Computed values

uranium copper carbide UCuC<sub>2</sub> (space group P4/nmm), (100) surface plane, 5.2 Å thin film by GGA-PBEsol (remark: doubtful) → largest spin moment on one atom 1.407 μB
hafnium zirconium nitride Hf<sub>2</sub>ZrN<sub>2</sub> (space group R3m), (11-20) surface plane, 11.2 Å thin film by vdW-DF-cx (remark: doubtful: it includes the strain energy of another functional's geometry) → surface energy 2.72 J/m2
Pt<sub>2</sub>Cu intermetallic (space group P6<sub>3</sub>/mmc), (0001) surface plane, 6.6 Å thin film by GGA-PBEsol → surface energy 1.32 J/m2
scandium nickel silicide Sc<sub>2</sub>Ni<sub>6</sub>Si, thin (0001)-oriented layer, ~11 Å thick, indexed on the ordered crystal's axes, outermost Ni replaced by Pd by HISS → work function 4.36 eV
Ru<sub>4</sub>RhPt<sub>3</sub> intermetallic (space group P4mm), (110) surface plane, 3.8 Å thin film by HSE (remark: doubtful: it includes the strain energy of another functional's geometry) → surface energy 2.62 J/m2
Ti<sub>5</sub>Se<sub>2</sub>S<sub>2</sub> (space group C2/m) by TM (remark: doubtful: it includes the strain energy of another functional's geometry) → energy of mixing from Ti5Se4 and Ti5S4 in the I4/m structure -4.471 meV/atom
NaBaAgSnS<sub>4</sub> (space group I-4), V<sub>Sn</sub><sup>×</sup> center, 32-atom host supercell by GGA-PBEsol → net spin moment of the cell 3.925 μB, largest spin moment on one atom 0.320 μB
scandium cobalt titanium silicide ScCoTiSi<sub>2</sub> (space group C2/m), (010) surface plane, 3.9 Å thin film by HSE03 → computed band gap 0.00 eV
Ga<sub>4</sub>Al<sub>2</sub>P<sub>3</sub>Sb<sub>3</sub> (space group P3m1) by mBEEF → computed gap between filled and empty levels 0.000 eV
calcium aluminum silicide CaAlSi (space group I4<sub>1</sub>md), (100) surface plane, 4.2 Å thin film by GGA-PBEsol → surface energy 0.97 J/m2
Zr2TiO6 (space group P42/mnm), (100) surface, 7.1 Å film by GGA-PBEsol → electron affinity 4.77 eV
calcium hafnium tantalum nitride Ca<sub>3</sub>Hf<sub>2</sub>TaN<sub>6</sub> (space group C2/m), (100) surface plane, 6.9 Å thin film by r²SCAN → density of states within about 0.2 eV of the Fermi level 0.216 states/eV per atom